Calculations on a Heusler Rh2CuSn(111) slab (Fm-3m) (Rh termination above Sn and, on the other side, Cu termination above Rh) with r²SCAN yield a mean surface energy γ of 2.00 J m-2 and a mean tensile surface stress τ (in-plane average) of 0.9 N/m.
With r²SCAN, we obtain for a SrMg9Ga3(010) slab (C2/m) (SrMgGa termination above 2 Mg and, on the other side, 2 Mg termination above 2 Mg and 2 Ga) a mean surface energy γ of 0.79 J m-2 and a mean tensile surface stress τ (in-plane average) of 1.0 N/m.
Calculations on a SmCoIn5(100) slab (P4/mmm) (3 In termination above SmCoIn2 and, on the other side, SmCoIn2 termination above 3 In) with r²SCAN yield a mean surface energy γ of 0.99 J m-2 and a mean tensile surface stress τ (in-plane average) of 1.7 N/m.
With r²SCAN, we obtain for a CaRu2As2(001) slab (I4/mmm) (As termination above 2 Ru and, on the other side, Ca termination above As) a mean surface energy γ of 0.81 J m-2 and a mean tensile surface stress τ (in-plane average) of 0.5 N/m.
Calculations on a BaCaSn2O6(100) slab (Pmn21) (O termination above O and 2 Sn and, on the other side, BaCaO2 termination above O) with r²SCAN yield a mean surface energy γ of 1.21 J m-2, an occupied surface-state level above the bulk VBM of 0.18 eV, a surface LUMO depth below the bulk conduction band minimum of 0.90 eV and a mean tensile surface stress τ (in-plane average) of 2.2 N/m.
Calculations on the (001) surface of Sc4SbTe3 (I4/mmm) (ending in Sc2SbTe over Sc and, on the other side, ending in Sc over 2 Te) with r²SCAN+rVV10 yield a mean surface energy γ of 0.56 J m-2 and a mean tensile surface stress τ (in-plane average) of 1.9 N/m.
Calculations on a TmCr4Al8(100) slab (I4/mmm) (Al termination above Al and 4 Cr and, on the other side, TmAl4 termination above Al) with r²SCAN yield a mean surface energy γ of 1.51 J m-2 and a mean tensile surface stress τ (in-plane average) of 0.9 N/m.
With r²SCAN, we obtain for a Nb4CoP(100) slab (P4/mcc) (P termination above Nb and, on the other side, Nb termination above Nb and Co) a mean surface energy γ of 2.51 J m-2 and a mean tensile surface stress τ (in-plane average) of 2.6 N/m.
With r²SCAN, we obtain for a Sc2MgZr(101) slab (P4/mmm) (Sc termination above Mg and, on the other side, Zr termination above Sc) a mean surface energy γ of 1.38 J m-2 and a mean tensile surface stress τ (in-plane average) of 1.1 N/m.
Calculations on a V9S8(001) slab (P1) (V2S2 termination above S and, on the other side, V2S2 termination above 2 S) with r²SCAN yield a mean surface energy γ of 0.67 J m-2 and a mean tensile surface stress τ (in-plane average) of -0.4 N/m.
Calculations on a La2MgPd4Al3(001) slab (P-4m2) (half a layer of Pd termination above La and, on the other side, half a layer of Pd termination above MgAl) with r²SCAN yield a mean surface energy γ of 1.21 J m-2 and a mean tensile surface stress τ (in-plane average) of 0.3 N/m.
With r²SCAN, we obtain for the (110) surface of Cu3POSe3 (Cm) (ending in half a plane of Se over CuSe and, on the other side, ending in half a plane of Se over Cu) a mean surface energy γ of 0.37 J m-2 and a mean tensile surface stress τ (in-plane average) of 0.2 N/m.
With r²SCAN, we obtain for a DyZn12(110) slab (I4/mmm) (half a layer of Zn termination above 2 Zn and 2 Zn and, on the other side, half a layer of Zn termination above DyZn2) a mean surface energy γ of 1.36 J m-2 and a mean tensile surface stress τ (in-plane average) of 0.4 N/m.
With r²SCAN, we obtain for a TiSb2(110) slab (I4/mcm) (2 Sb termination above Sb and, on the other side, Sb termination above 2 Ti) a mean surface energy γ of 0.99 J m-2 and a mean tensile surface stress τ (in-plane average) of 2.2 N/m.
With r²SCAN, we obtain for a Ca5Pd2Au(110) slab (I4/mcm) (Ca4Pd2 termination above Pd and, on the other side, Pd termination above 2 Ca) a mean surface energy γ of 0.82 J m-2 and a mean tensile surface stress τ (in-plane average) of 0.2 N/m.
With r²SCAN, we obtain for a LuCoC2(011) slab (Amm2) (Lu termination above C and, on the other side, Co termination above C) a mean surface energy γ of 2.54 J m-2 and a mean tensile surface stress τ (in-plane average) of 1.6 N/m.
Calculations on a Sc4IrCu2Al(10-11) slab (R-3m) (Al termination above Sc and, on the other side, Sc termination above Cu, Sc and Ir) with r²SCAN yield a mean surface energy γ of 1.68 J m-2 and a mean tensile surface stress τ (in-plane average) of 1.4 N/m.
Calculations on the (001) surface of SrPt2Al2 (I4/mmm) (ending in Pt over 2 Al and, on the other side, ending in Sr over Pt) with r²SCAN yield a mean surface energy γ of 1.17 J m-2 and a mean tensile surface stress τ (in-plane average) of 0.7 N/m.
With r²SCAN, we obtain for the (011) surface of Li2CoGeS4 (Pc) (ending in half a plane of Li over LiS and, on the other side, ending in half a plane of Li over S) a mean surface energy γ of 0.48 J m-2, a surface LUMO depth below the bulk conduction band minimum of 0.26 eV and a mean tensile surface stress τ (in-plane average) of 0.2 N/m.
With r²SCAN, we obtain for a Gd4Al4O11(001) slab (Pm) (2 O termination above Gd and Al2O and, on the other side, 2 O termination above Gd, Al2O and O) a mean surface energy γ of 1.53 J m-2, a surface LUMO depth below the bulk conduction band minimum of 0.60 eV and a mean tensile surface stress τ (in-plane average) of 1.7 N/m.
Calculations on a Tb3InS6(110) slab (Pnnm) (half a layer of In2S4 termination above S) with r²SCAN yield a mean surface energy γ of 0.69 J m-2, an occupied surface-state level above the bulk VBM of 0.87 eV and a mean tensile surface stress τ (in-plane average) of 0.5 N/m.
With r²SCAN, we obtain for a Ba3In4O9(01-12) slab (R32) (BaO termination above O and, on the other side, O termination above Ba) a mean surface energy γ of 0.81 J m-2, an occupied surface-state level above the bulk VBM of 0.16 eV and a mean tensile surface stress τ (in-plane average) of 1.1 N/m.
With r²SCAN, we obtain for a Ge7Si9(120) slab (P1) (Ge3Si5 termination above Ge4Si4 and, on the other side, Ge4Si4 termination above Ge3Si5) a mean surface energy γ of 1.45 J m-2 and a mean tensile surface stress τ (in-plane average) of 0.3 N/m.
With r²SCAN+U, we obtain for the (111) surface of Y2MnCrO6 (P21/c) (ending in O over 3 O and, on the other side, ending in O over 2 O, O and O) a mean surface energy γ of 1.41 J m-2 and a mean tensile surface stress τ (in-plane average) of 2.1 N/m.
With r²SCAN, we obtain for a Sc2Si9B36C(20-1) slab (Cm) (half a layer of Sc termination above Si3B3C and, on the other side, half a layer of Sc termination above Si) a mean surface energy γ of 2.25 J m-2 and a mean tensile surface stress τ (in-plane average) of -0.3 N/m.
Calculations on a Ca2NiAl3(10-11) slab (P63/mmc) (Al termination above Ni and, on the other side, Ca termination above Ca and 2 Al) with r²SCAN yield a mean surface energy γ of 1.11 J m-2 and a mean tensile surface stress τ (in-plane average) of 1.3 N/m.
Calculations on a La2RhAu(111) slab (Amm2) (Au termination above La and, on the other side, Rh termination above La) with r²SCAN yield a mean surface energy γ of 0.77 J m-2 and a mean tensile surface stress τ (in-plane average) of 0.9 N/m.
With r²SCAN, we obtain for a Sc4Cu3Ag(100) slab (P4/mmm) (4 Sc termination above Cu3Ag and, on the other side, Cu3Ag termination above 4 Sc) a mean surface energy γ of 1.64 J m-2 and a mean tensile surface stress τ (in-plane average) of 1.1 N/m.
With r²SCAN, we obtain for a V3CrMn4(001) slab (P4/mmm) (Cr termination above Mn and, on the other side, Mn termination above V, Mn, V, Mn and V) a mean surface energy γ of 1.95 J m-2 and a mean tensile surface stress τ (in-plane average) of 0.6 N/m.
Calculations on the (111) surface of antiperovskite Mn3NiN (Pm-3m) (ending in Mn3Ni over N and, on the other side, ending in N over Mn3Ni) with r²SCAN yield a mean surface energy γ of 1.85 J m-2 and a mean tensile surface stress τ (in-plane average) of 0.9 N/m.
Calculations on a Ca3Cu2Al7(0001) slab (R-3m) (Al termination above Ca and, on the other side, Ca termination above 3 Al) with r²SCAN yield a mean surface energy γ of 1.08 J m-2 and a mean tensile surface stress τ (in-plane average) of 1.4 N/m.
Calculations on a Sc4BBi2(103) slab (I4/mmm) (Sc termination above ScB and, on the other side, Bi termination above Sc) with r²SCAN yield a mean surface energy γ of 1.14 J m-2 and a mean tensile surface stress τ (in-plane average) of 0.8 N/m.